formula; symmetry; system; theory; remark; result; observed
NbZr2C; Cmcm, no. 63; (010)-plane biaxial strain: +3%; PET-OMat-S (machine-learned potential); without LO-TO splitting; highest optical phonon frequency at Γ 443 cm⁻¹; -
rock-salt cesium fluoride; Fm-3m, no. 225; (001)-plane biaxial strain: +1.5%; r2SCAN+SOC; -; mh* (harmonic average over directions) 1.865 m_e; -
ordered AgPbBr0.5Cl2.5; Cm, no. 8; -; GGA-PBEsol; -; ΔEf -0.84 eV per atom; -
In3PAsSb; C222; -; HSE; -; theoretical VBM–CBM gap 0.38 eV; -
Sn2GeSi; Pmm2; +0.75% biaxial strain in the (001) plane; LDA; -; V/N 26.6 Å³ per atom; -
hafnium tin carbide (Hf2SnC); R3m, no. 160; -; r²SCAN; -; theoretical VBM–CBM gap 0.00 eV; -
NbZn; P21/m; -; PET-MAD-S 1.6 (machine-learned potential); without LO-TO splitting; highest optical phonon frequency at Γ 248 cm⁻¹; -
Sr2CdAsSb; Cmc2_1, no. 36; (010)-plane biaxial strain: +0.5%; DD-r2SCANH; -; theoretical VBM–CBM gap 1.17 eV; -
Li2SrSnTeSe3; Cm; -; BLYP; doubtful: it relaxed to a cell whose proportions differ from the given one's by over 8%; conduction-band effective mass 0.54 m_e; -
Ti3NbCN3; P4/mmm, no. 123; with the lattice vectors of Ti3HfCN3; mBEEF; -; theoretical VBM–CBM gap 0.00 eV; -
Mg4ZnAl; I422; -; BEEF-vdW; -; theoretical VBM–CBM gap 0.00 eV; -
VMo7; P4/mmm, no. 123; -; HSE; -; "density of states N(E) averaged over approximately EF ± 0.2 eV 0.497 states/eV per atom; isotropic shear modulus μ (Hill approximation) 131.6 GPa; VRH-averaged elastic modulus E 341.5 GPa; single-crystal elastic constant C11 441.0 GPa; single-crystal elastic constant C12 232.3 GPa; single-crystal elastic constant C13 165.3 GPa"; -
TaTiNi2Ge4; P4mm, no. 99; external pressure of 10 GPa; HSE; -; theoretical VBM–CBM gap 0.00 eV; -
CuAu-ordered CuInTe2; P-4m2; -; MS-B86bl; doubtful: it includes the strain energy of another functional's geometry; ΔEf -0.26 eV per atom; CuInTe2 (I-42d): formation enthalpy = -107.1 kJ/mol
HgMn3SeTe3; P3m1; -; PET-OMat-S (machine-learned potential); not the ground state; V/N 31.6 Å³ per atom; -
Ru3Al2Si; P4/mmm, no. 123; -; GGA-PBEsol; -; bulk modulus B0 238 GPa; -